Simulation summary

- Nb_3 on clean Ge(100)-p(2×2) with buckled dimers, lowest total energy among the structures sampled, no cluster-surface reaction: rev-vdW-DF2 (remark: the same calculation in r2SCAN+rVV10 missed its lab check; may include a change of the surface itself; an atom lies within the surface; the program warned about an electronic state; the flat form isn't level) energy released per atom on forming the adsorbed cluster from free gas-phase atoms (positive if exothermic) 6.39 eV
- a 3-atom Sn cluster on Pt(111), lowest form found, unreacted with the surface: PBEsol (remark: the same calculation in r2SCAN+rVV10 missed its lab check; the program warned about an electronic state) energy released per atom on forming the adsorbed cluster from free gas-phase atoms (positive if exothermic) 5.23 eV